Simulation summary

According to r²SCAN+rVV10, Rh_3 cluster on the hydroxylated ($\bar{1}$11) surface of monoclinic HfO$_2$ with 2.3 nm⁻² terminal OH and 2.3 nm⁻² bridging OH (lowest flat-lying form) has a minimum intra-cluster Rh-Rh bond length of 2.31 Å, a minimum distance to surface O atoms of 2.16 Å, an overall charge state of the cluster from Bader charge analysis of 0.11 e, a cluster net spin magnetic moment from Hirshfeld analysis of 4.8 μ_B and a cluster–substrate binding energy excluding the relaxation of the detached cluster (positive = bound) of 4.31 eV.